When the aqueous half-reaction [Fe(C10H12N2O8)(H2O)]⁻ + e⁻ ⇌ [Fe(C10H12N2O8)]²⁻ + H2O (ligand, in any protonation state: ethylenediaminetetraacetate) is calculated with ωB97M-V/SMD//B3LYP-D4 with no outer waters and a literature proton hydration energy (remark: this method missed its lab check; the method's mean absolute error on like measurements is 0.49 V), the standard half-cell reduction potential versus SHE is 0.33 V.

We ran RPBE at r²SCAN's lattice on a complex of Si substituting for Al and C substituting for As in AlAs (aluminum arsenide) (charge 0, C3v symmetry, local vibrational mode: the 3rd highest of 5 found about its light atoms, mostly of atoms other than the defect's Si and C, 2-fold degenerate, in a phonon gap) (remark: its lab check passed, but had no case like this; further local modes may be missing) and found that its harmonic wavenumber for a supercell of 64 lattice sites with single-k-point sampling is 291 cm⁻¹.

When an O atom (neighbours Ga at 1.84 Å (which has 4 O), Ga at 1.90 Å (4 O), In at 2.11 Å (5 O); 2.45 Å from the defect) at an O vacancy (charge +2; the missing O was bonded to 2 In and 2 Ga; nearest metals Ga at 2.3 Å, In at 2.4 Å, Ga at 2.4 Å, In at 2.4 Å and Ga at 3.3 Å) in amorphous oxide of In and Ga in the atomic ratio 1:2 (1 eV broadening, energy scale calibrated to ZnO's measured peak) is calculated with LAK with a full core hole on r²SCAN geometries (remark: such values missed their lab check; a learned potential made the glass), the O K-edge XANES onset energy at σ = 0.25 Mb is 532.19 eV, the E$_{centroid}$ (O K-edge XAS, 528–548 eV) is 538.47 eV, the position of the 1st of 4 absorption peaks at the O K edge is 533.8 eV, the O K-edge absorption peak energy (2nd of 4 peaks) is 535.2 eV, the oxygen K-edge NEXAFS peak position (3rd peak out of 4) is 537.0 eV and the energy position of peak 4 of 4 in the O K-edge X-ray absorption near-edge structure is 538.7 eV.

We ran HSE on a complex of a N vacancy and Ca substituting for Al in AlN (aluminum nitride) (charge +1, spin 1/2, about Cs symmetry, nucleus: N with 4 Al at 1.82 to 1.90 Å, 1.82 Å from the atom with the most spin, mean of 2 alike) and found that its spin-up minus spin-down p occupation in the atom's PAW sphere is 0.020 electrons.

We ran rev-vdW-DF2 on an ordered monolayer of the thiol C6HF5S (R-SH → RS* + H*, R = pentafluorophenyl, H* on a surface anion) on bare SnO$_{2}$(110) in the rutile structure (1.86 molecules per nm², 2 per cell) (remark: this kind of calculation missed its lab check; sensitive to the slab's thickness; such changes were mostly too negative) and found that its coating-induced vacuum level shift without band bending is -0.74 eV.

When the band of the O-H stretch of OH bonded to Hf (one mode per cell) at the reacting site before the step O-H* + ZrCl4 → O-ZrCl3* + HCl on hydroxyl-terminated monoclinic HfO$_{2}$($\bar{1}$11) with 2.3 terminal and 2.3 bridged OH per nm² (1.3 nm² cell) is calculated with r²SCAN+rVV10, the average interatomic distance in the bonds that stretch is 0.961 angstrom and the Cartesian IFC between the bonded atoms in the bond direction is 49.7 eV/Å².

We ran r²SCAN on HSE06 geometries on a complex of Mg substituting for Ga and Li substituting for Ga in GaN (gallium nitride) (charge -1, spin 1, about Cs symmetry, nucleus: Mg with 4 N at 2.02 to 2.05 Å, part of the defect, 2.04 Å from the atom with the most spin) (remark: the isotropic part lacks core polarization) and found that its A$_{iso}$(²⁵Mg) is 1.82 MHz and its ²⁵Mg axial hyperfine parameter b (A∥ = a + 2b) is -0.34 MHz.

When the reaction AsH2C(CH3)3(g) → AsHC(CH3)3* + H* (dissociative adsorption) at two top atoms that face each other across a trough (bare Si and bare Si) on otherwise H-saturated Si(110) (1.25 nm² cell) is calculated with HSE06-D3(BJ)//r²SCAN+rVV10 (remark: not checked against measurements; that state lies past the path's highest saddle), the binding energy before reaction (negative if bound) is -1.42 eV.

We ran PBE0-D3(BJ)//ωB97X-D3(BJ) on gaseous Ru(tmm)Cl2(CO)2 (tmm: trimethylenemethane) (remark: a species has a lower, rearranged form) and found that its ΔE$_{ST}$ (triplet minus singlet) is 61.9 kJ mol⁻¹.

We ran HSE06-D3(BJ)//r²SCAN+rVV10 on the etch step (*O)3SiCl + HCl(g) + H2O(g) → (*O)2SiCl2 + *OH + H2O(g) (HCl breaking the Si-O back bond, with H2O as the proton's relay) on α-cristobalite SiO$_{2}$(101) surface with a coverage of 4.9 Cl/nm² (1.63 nm² cell) and found that its lowest unoccupied eigenvalue of the reacted slab, referenced to the vacuum level, with no gas-phase products present is -1.44 eV.

We ran HSE on interstitial Pt in ordered Mg$_{0.5}$Zn$_{0.5}$O [Pmc2$_{1}$] (an ordered alloy) (remark: this charge state isn't settled) and found that its distance between Pt and its nearest neighbor O in the +4 charge state is 2.01 angstrom, its distance between Pt and its nearest neighbor O in the +2 charge state is 1.99 angstrom, its distance between Pt and its nearest neighbor O in the +1 charge state is 1.91 angstrom and its distance between Pt and its nearest neighbor O in the 0 charge state is 1.98 angstrom.

When S hopping between interstitial positions in ZrSi$_{2}$ (zirconium disilicide) [Cmcm] (at rest S takes a site of Si and pushes that atom out) is calculated with PBEsol on rescaled r²SCAN geometries (remark: not checked against measurements), the migration energy E$_{m}$ along [100] excluding zero-point energy is 1.08 eV and the migration energy E$_{m}$ along [100] including r2SCAN ZPE is 1.07 eV.

We ran HSE on O interstitial in the interfacial region of Al$_{2}$O$_{3}$ on Ga-terminated (001) GaAs (0.7 Å into the GaAs from interface 2, the lower cation-terminated (001) face of GaAs against Al2O3, bonded to 4 Al at charge 0, bonded to 2 Al at charge -2) (remark: one site in one model; the defect moves or rebonds away from this site; its depth differs with its charge; this method missed its lab check; includes rebonding) and found that its configuration-coordinate difference ΔQ between the 0 and -2 charge states is 21.0 amu^½ Å.

We ran RPBE on sulfur diffusing along a symmetric Σ3 (111)[1$\bar{1}$0] tilt boundary in FCC rhodium (remark: the same calculation in r2SCAN missed its lab check) and found that its relative stability of substitutional S (energy above the lowest-energy S state there) is 0.00 eV, its E(S_Rh + V_Rh pair) − E(most stable S state there) is 0.93 eV and its energy of the S interstitial/interstitialcy relative to the lowest-energy S configuration there is 0.80 eV.

We ran GGA-PBEsol on diffusion of Hf in the plane of the coincidence interface of Cu(111) with Si-terminated 3C-SiC(111) (matched at 13:9 surface cells, rotated by 13.9°, SiC strained by -1.4% and -1.4%) (remark: the same calculation in r2SCAN missed its lab check; an idealized interface) and found that its energy change on segregation from the lowest-energy site in bulk Cu (negative if energetically favourable) is -0.88 eV.

When gaseous IrBr (name: iridium monobromide) is calculated with G0W0@ωB97X-D3(BJ)//ωB97X-D3(BJ) (remark: not checked against measurements), the vertical ionization energy from occupied level 1 (counted from the HOMO, degenerate levels as one) is 8.5 eV, the vertical ionization energy from occupied level 2 (counted from the HOMO, degenerate levels as one) is 8.6 eV, the vertical ionization energy from occupied level 3 (counted from the HOMO, degenerate levels as one) is 9.1 eV, the vertical ionization energy from occupied level 4 (counted from the HOMO, degenerate levels as one) is 9.2 eV, the vertical ionization energy from occupied level 5 (counted from the HOMO, degenerate levels as one) is 9.6 eV and the vertical ionization energy from occupied level 6 (counted from the HOMO, degenerate levels as one) is 9.6 eV.